Calculated properties

| Formula | Space group | System | Method | Remark | Result |
|---|---|---|---|---|---|
| (001) ZrGeO₄ surface | I4₁/a, no. 88 | 10.5 Å film | PBEsol | - | average nearest-neighbor distance 1.844 Å; extent of the slab's atomic coordinates along the surface normal 9.693 Å; min. internuclear distance 1.792 Å |
| In₄SbAs₂P | P4̄2m, no. 111 | - | PBE | - | density ρ 5.238 g/cm³; average nearest-neighbor distance 2.659 Å; a-axis length 6.236 Å; unit-cell edge length c 6.211 Å; mean separation ⟨d⟩ between arsenic and its 4 closest neighbors 2.687 Å; mean separation ⟨d⟩ between antimony and its 4 closest neighbors 2.797 Å |
| CdHgTe2 | P3m1 | (11-20) surface, 4.6 Å film | PBEsol | - | theoretical energy gap 1.95 eV |
| Mo₄GaSe₈ | F4̄3m, no. 216 | neutral Mo-on-Se antisite defect (4-fold site), 26-atom cell | PBEsol | doubtful | electronic DOS in a window of about ±0.4 eV centered on the Fermi energy 0.386 states/eV per atom |
| LiI | - | (110) surface slab, about 11 Å thick, with Cl for the outermost I | PBEsol | - | theoretical smallest valence-to-conduction band gap at the same k-point 2.962 eV |
| (100) melilite-type La₂Si₃N₄O₃ surface | - | 3.9 Å film | PBEsol | - | ionisation energy 4.54 eV |
| HfPtSi2 | Pmn21 | (010) surface, 11.4 Å film | PBEsol | - | average nearest-neighbor distance 2.495 Å; extent of the slab's atomic coordinates along the surface normal 10.37 Å; min. internuclear distance 2.355 Å |
| Ga₃AsSb₂ | P3m1, no. 156 | neutral O interstitial, under +3% of biaxial strain in the (0001) plane ({111} on the underlying cubic axes), 24-atom cell, from the pure elements | LDA | - | E_form -2.07 eV |
| (010) Ta₂O₅ surface | Cmmm, no. 65 | 6.6 Å film | MACE-MPA-0+D3(BJ) (machine-learned potential) | - | E_surf 0.92 J/m2 |
| CoFe | - | (010) film, about 12 Å thick ({110} on the underlying cubic axes), with W for the outermost Fe | WC | - | electronic DOS in a window of about ±0.2 eV centered on the Fermi energy 1.210 states/eV per atom; spin polarisation in the vicinity of the Fermi level -40.15 %; largest local spin magnetic moment μ_spin 2.545 Bohr magnetons |
| (100) β-Ga₂O₃ surface | - | 11.9 Å film | LDA | - | E_surf 0.86 J/m2 |
| Ba₄SrCdO₆ | Pmmm, no. 47 | - | PBEsol | - | electron effective mass 0.44 m₀ |